{"formula": "Ni3Cl5Br", "sg": "#8", "xc": "DFT-PBEsol", "largest spin moment on one atom [μB]": 1.456}
{"formula": "YScN2", "sg": "P4/mmm", "case": "(110) surface, 4.7 Å film", "xc": "HSE03", "ionization potential [eV]": 3.3}
{"formula": "HfSSe", "sg": "#156", "case": "ultrathin sheet, 1L", "xc": "hybrid DFT (HSE06)", "remark": "doubtful", "ionization potential [eV]": 6.3}
{"formula": "Bi2O2Te", "sg": "I4/mmm", "case": "(100) surface, 7.9 Å film", "xc": "DFT (LDA)", "mean distance to the nearest neighbour [Å]": 2.340, "distance between the film's outermost nuclei [Å]": 5.904, "shortest distance between two atoms [Å]": 2.086}
{"formula": "Ta4ZrC5", "sg": "#12", "case": "Ti_{Ta} (site 2 of 2), 1 out of 12", "xc": "optB86b-vdW", "remark": "doubtful: it includes the strain energy of another functional's geometry", "substitution energy [eV]": -0.8}
{"formula": "IrTiO4", "sg": "#14", "case": "(010) surface, 9.7-Å-thick slab", "xc": "DFT-PBE", "density of states within about 0.2 eV of the Fermi level [states/eV per atom]": 0.372}
{"formula": "cuprite (red copper oxide)", "case": "(111) surface, 9.8-Å-thick slab", "xc": "PBE+D3(BJ)", "remark": "doubtful: it includes the strain energy of another functional's geometry", "surface energy [J/m²]": 1.1}
{"formula": "AlIn3As2PSb", "sg": "#38", "xc": "DFT (r2SCAN)", "mean distance from As to its 4 nearest neighbours [Å]": 2.611}